A Zn atom (neighbours O at 1.94, 1.98 and 2.03 Å; H at 1.68 Å; nearest metal Zn at 2.90 Å; 1.68 Å from the defect) at an O vacancy holding two H (charge 0; as two H on metals; the missing O was bonded to 4 Zn; nearest metals Zn at 2.0 Å, Zn at 2.1 Å, Zn at 2.4 Å, Zn at 2.8 Å and Zn at 2.9 Å) in amorphous Ga-Zn-O with Ga:Zn = 1:5 was studied in HSE06 ΔSCF on r2SCAN geometries (remark: not checked against measurements; a learned potential made the glass; includes a lasting rearrangement of the glass), where its Zn 2p core-level binding energy shift relative to the Zn average in the defect-free film equals 0.70 eV.
Within HSE06 ΔSCF on r2SCAN geometries, a Zn atom (neighbours O at 2.00, 2.01 and 2.02 Å; H at 1.68 Å; nearest metal Zn at 3.05 Å; 1.68 Å from the defect) at two interstitial H from a split H2 (charge 0; as one H on metal and a hydroxyl; the metals nearest to either H are Zn at 1.7 Å, In at 2.1 Å, Zn at 2.5 Å, Zn at 2.5 Å and In at 2.7 Å) in amorphous InGaZnO4 (cooled at 270 K/ps) (remark: not checked against measurements; a learned potential made the glass) is found to have a Zn 2p core-level binding energy shift relative to the Zn average in the defect-free film of 0.07 eV.
Within HSE06 ΔSCF on r2SCAN geometries, a Zn atom (neighbours O at 1.94, 1.94, 2.00 and 2.11 Å; nearest metal In at 2.97 Å) in amorphous In-Ga-Zn-O (In:Ga:Zn = 4:1:1) (defect-free, melt-quenched sample 6) (remark: not checked against measurements; a learned potential made the glass) is found to have a Zn 2p core-level binding energy shift relative to the Zn average in the defect-free film of 0.17 eV.
A Zn atom (neighbours O at 1.93, 1.97, 2.23 and 2.35 Å; H at 1.66 Å; nearest metal Ga at 2.76 Å; 1.66 Å from the defect) at interstitial H (charge -1; as H on metal; nearest metals Zn at 1.7 Å, Ga at 1.8 Å, Zn at 2.6 Å, Ga at 2.7 Å and Zn at 2.7 Å) in amorphous Ga-Zn-O with Ga:Zn = 1:1 was studied in LAK ΔSCF on r2SCAN geometries (remark: not checked against measurements; a learned potential made the glass; usually not the lowest form at this charge; without the cell's charged background, about 0.2 eV higher per unit of positive charge), where its Zn 2p core-level binding energy shift relative to the Zn average in the defect-free film equals -0.12 eV.
Within LAK ΔSCF on r2SCAN geometries, a Zn atom (with a share of the trapped electrons; neighbours O at 1.90, 1.97 and 2.20 Å; nearest metal Zn at 2.37 Å; 2.38 Å from the defect) at interstitial H (charge -1; as a hydroxyl; nearest metals Zn at 2.4 Å, Zn at 2.4 Å, Ga at 2.5 Å, Zn at 2.9 Å and Zn at 3.1 Å) in amorphous Ga-Zn oxide (Ga:Zn = 1:2) (remark: not checked against measurements; a learned potential made the glass; metals trap two of the electrons, and in HSE06 such forms are almost never as stable as charge +1; includes a lasting rearrangement of the glass; without the cell's charged background, about 0.2 eV higher per unit of positive charge) is found to have a Zn 2p core-level binding energy shift relative to the Zn average in the defect-free film of -0.16 eV.
Within LAK ΔSCF on r2SCAN geometries, a Zn atom (neighbours O at 1.91, 1.95, 1.97 and 2.12 Å; nearest metal Zn at 2.82 Å) in amorphous In-Ga-Zn-O (In:Ga:Zn = 1:3:2) (defect-free, melt-quenched sample 6) (remark: not checked against measurements; a learned potential made the glass) is found to have a Zn 2p core-level binding energy shift relative to the Zn average in the defect-free film of 0.20 eV.
Within LAK ΔSCF on r2SCAN geometries, a Zn atom (neighbours O at 1.93, 1.94, 1.95 and 1.97 Å; nearest metal Ga at 3.10 Å) in amorphous In-Ga-Zn-O (In:Ga:Zn = 1:2:1) (defect-free, melt-quenched sample 6) (remark: not checked against measurements; a learned potential made the glass) is found to have a Zn 2p core-level binding energy shift relative to the Zn average in the defect-free film of -0.48 eV.
A Zn atom (neighbours O at 1.99, 2.02 and 2.06 Å; H at 1.61 Å; nearest metal Zn at 2.69 Å; 1.61 Å from the defect) at an O vacancy holding one H (charge -1; as H on metal; the missing O was bonded to 2 In and 2 Zn; nearest metals In at 1.4 Å, In at 2.3 Å, Zn at 2.4 Å, Zn at 3.1 Å and Zn at 3.1 Å) in amorphous In-Ga-Zn-O (In:Ga:Zn = 2:1:3) was studied in r2SCAN ΔSCF (remark: not checked against measurements; a learned potential made the glass; it may ionize in a larger cell; metals trap two of the electrons, and in HSE06 such forms are almost never as stable as charge +1; without the cell's charged background, about 0.2 eV higher per unit of positive charge), where its Zn 2p core-level binding energy shift relative to the Zn average in the defect-free film equals 0.29 eV.